the gas-phase reaction Al(CH3CH(CH2)CH3)2Br → Al(CH3CH(CH2)CH3)2 + Br was studied in a collision-limit estimate on PBE0-D3(BJ) with Lindemann falloff (remark: not checked against measurements), where its log10 of the upper-bound rate coefficient in s⁻¹ (300 °C, 100 Pa N$_{2}$ buffer gas) equals -23.1.
The removal of one surface atom as SiCl(g) on Si(100)-(2×1):H (one H on each dimer atom) with 6.8 H per nm² replaced by Cl (simulation cell with a 1.18 nm² cross-section parallel to the surface) was studied in rev-vdW-DF2//r2SCAN+rVV10 (remark: not checked against measurements; an upper bound), where its removal energy of the most easily removed site found, with surface species providing any ligands equals 5.73 eV.
An In atom (bonded to 6 O; 2.52 Å from the defect) at interstitial H (charge -1; as a hydroxyl; nearest metals Zn at 2.2 Å, Zn at 2.3 Å, In at 2.5 Å, In at 2.6 Å and In at 2.7 Å) in amorphous phase of InGaZnO$_{4}$ (270 K/ps quench) was studied in HSE06 on r2SCAN geometries (remark: such values missed their lab check, which had only other elements; a learned potential made the glass; metals trap two of the electrons, and in HSE06 such forms are almost never as stable as charge +1; includes a lasting rearrangement of the glass; the sign means little, as η is near 1), where its ¹¹⁵In quadrupolar coupling constant C_Q equals -106 MHz.
the reaction of F⁻ with the GeH(GeH$_{3}$)$_{2}$–H cluster model of Ge that breaks the Ge–H bond in water (no further explicit waters, etchant at 1 mol/L, direct path with no adduct) was studied in ωB97M-V/C-PCM//B3LYP-D4 (remark: this method missed its lab check; rough, as its top isn't a saddle; with so few waters the separated reactants lie too high, so the etchant seems too reactive; ωB97M-V's barriers for Ge and SiGe are far above those from measured etch rates), where its Gibbs energy of activation at 25 °C taken as the largest increase from the reactants or any preceding minimum equals 114.3 kJ/mol and its log10(k$_{Eyring}$/s⁻¹) per bond at 25 °C with 1 mol/L etchant equals -7.2.
the elementary step SiH$_{2}$Cl* → SiHCl* + H* on the Si-terminated (210) surface of HfSi (cell with b < c < a) was studied in rev-vdW-DF2 (remark: this method missed its lab check), where its E$_{a}$ from the adsorbed reactant equals 0.31 eV.
The reaction O-H* + Si2Cl6 → O-Si(SiCl3)Cl2* + HCl (first ligand exchange; SiCl3 = trichlorosilyl) on OH-terminated amorphous SiO$_{2}$ (4.1 OH/nm²) (cell cross-section 1.45 nm² parallel to the surface) was studied in transition-state theory on ωB97M-V//r2SCAN+rVV10 (remark: r2SCAN+rVV10 missed its lab check on barriers; one patch of a glass that a learned potential made), where its common logarithm of the rate constant in s⁻¹ for the adsorbed reactant to cross the barrier at 300 °C equals 4.1 and its common logarithm of the rate constant in s⁻¹ for the adsorbed reactant to cross the barrier at 400 °C equals 5.2.
the gas-phase dissociative electron attachment e⁻ + IrMeF2 → IrMeF + F⁻ was studied in ωB97M-V//ωB97X-D3(BJ) (remark: not checked against measurements; a ground state's spin is unsure), where its 0 K thermochemical threshold energy equals 1.18 eV.
a free-standing (001) film of 6 cation layers cut from polar orthorhombic (Pca21) ZrO2 (polar axis c, with 2 × (O replaced by 2 F) on each face per 27 Å² cell, faces named by its polarization as cut) was studied in PBEsol on r2SCAN+rVV10 geometries (remark: not checked against measurements), where its total energy of the corresponding bulk phase relative to the bulk m-phase (P21/c) equals 52.3 meV per cation.
Within r2SCAN, an O atom (bonded to 1 In, 2 Ga and 1 Zn; 3.53 Å from the defect) at interstitial H (charge -1; as a hydroxyl; nearest metals Ga at 2.5 Å, Ga at 2.6 Å, Ga at 2.9 Å, Ga at 3.0 Å and Zn at 3.2 Å) in amorphous In-Ga-Zn-O (In:Ga:Zn = 1:2:1) (remark: not checked against measurements; a learned potential made the glass; metals trap two of the electrons, and in HSE06 such forms are almost never as stable as charge +1; without the cell's charged background, about 0.2 eV higher per unit of positive charge; with the core hole its sign may differ) is found to have an O 1s binding energy shift in the initial-state approximation, relative to the O mean in the pristine film of 0.20 eV and an initial-state oxygen 1s core-electron binding energy minus that of the same atom without the defect of 0.05 eV.
Within DD-r2SCAN, Hg on Hf's site in monoclinic HfO2 (space group P21/c) (net spin 1 μB at charge +1 and 0 μB at charge 0) (remark: the host also self-traps holes; such values missed their lab check) is found to have a 0 K emission peak width (FWHM) for capture of a VBM hole by the 0 charge state of 0.38 eV.
the reaction MoO(C2H5)Cl2* → MoO(C2H4)Cl2* + H* on Mo(110) was studied in harmonic transition-state theory on optB88-vdW//rev-vdW-DF2 (remark: the same calculation in rev-vdW-DF2 missed its lab check on barriers), where its decadic logarithm of the forward rate coefficient in s⁻¹ at 200 °C equals 7.9, its decadic logarithm of the forward rate coefficient in s⁻¹ at 300 °C equals 8.7, its decadic logarithm of the forward rate coefficient in s⁻¹ at 400 °C equals 9.3 and its base-10 logarithm of the per-site reverse rate constant in s⁻¹ at 300 °C and unit coverages equals 3.4.
A Xe atom (bonded to 2 F) of gaseous xenon difluoride (XeF2) (isolated molecule) was studied in r2SCAN+rVV10, where its d_Xe-F equals 1.99 Å.
Within ωB97M-V/SMD//B3LYP-D4 with no outer waters, [Hf(HPO$_{4}$)(OH)$_{2}$(H$_{2}$O)$_{3}$](aq) (pentagonal bipyramidal, singlet, ligand bound by 2 phosphoryl O, protonated at phosphoryl O; ligand, in any protonation state: phosphate) is found to have an intrinsic atomic orbital (IAO) charge of the Hf atom of 1.71 e, an intrinsic atomic orbital (IAO) charge of the HPO$_{4}$ ligand of -1.35 e, an IAO group charge averaged over the water ligands of 0.19 e, an average OH ligand charge (IAO) of -0.47 e and a maximum hydrogen IAO charge of 0.444 e.
Within harmonic transition-state theory on r2SCAN+rVV10//rev-vdW-DF2, the breakup of surface-bound SiHI$_{2}$ into surface-bound SiHI and I fragments on (021)-oriented, Si-terminated C49 TiSi$_{2}$ (crystal axes chosen so that a < c < b) (remark: the same calculation in rev-vdW-DF2 missed its lab check on barriers; the surface itself rearranges; the saddle has no imaginary mode on a rigid slab) is found to have a decadic logarithm of the forward rate coefficient in s⁻¹ at 200 °C of 11.8, a decadic logarithm of the forward rate coefficient in s⁻¹ at 300 °C of 11.9 and a decadic logarithm of the forward rate coefficient in s⁻¹ at 400 °C of 11.9.
A Se atom (bonded to Si and 2 Ni of the surface) of reacted H2Se (split into Se (on Ni and Si) and 2 × H (on Si)) on bare NiSi (010) substrate (Pnma axes, b < a, c) (surface coverage 0.89 nm⁻²) was studied in r2SCAN on r2SCAN+rVV10 geometries (remark: the thin slab distorts; the surface is metastable, as it has a lower form; other products may be lower), where its ground-state Bader charge of Se equals -0.64 e, its final-state partial charge on Se from Bader analysis, including the charge of the core hole equals -0.53 e and its ΔN$_{Bader}$ of the adsorbate (core-hole state minus ground state, overestimates charge transfer) equals 0.90.
a shorted capacitor of wurtzite ZnO (0001) between Ta-ended TaN(111) electrodes (8 cation planes thick, rock-salt TaN strained to fit the film, single domain, at the interface that the polarization points toward) was studied in r2SCAN+rVV10 (remark: not checked against measurements; an interface reacted; the film reconstructed here), where its density of atomic contacts across the interface between film-side O and electrode-side Ta equals 33.3 per nm², its shortest distance from a film oxygen atom to an electrode tantalum atom equals 2.17 Å and its average length of interfacial contacts between O atoms of the film and Ta atoms of the electrode equals 2.18 Å.